Computed values

(110) surface of molybdenum with a 2×1 superstructure of oxygen in threefold hollows at half-monolayer coverage, surface Mo atom (bonded to O and 10 Mo, and to S of the adsorbate; 1.1 Å below the adsorbate-free surface's top heavy atom) beside intact adsorbed PhSH, coverage 0.89 per nm² by r2SCAN ΔSCF on r2SCAN+rVV10 geometries (remark: its lab check passed, but had no case like this) => binding energy Eb of the molybdenum 3d5/2 level with respect to the Fermi energy after calibration to one experimental line 228.08 eV, Mo 3d5/2 binding energy shift relative to the substrate peak 0.19 eV, initial-state component of the Mo 3d5/2 binding energy shift with respect to the substrate line 0.34 eV, final-state (screening) contribution to the Mo 3d5/2 binding energy shift from the substrate line -0.15 eV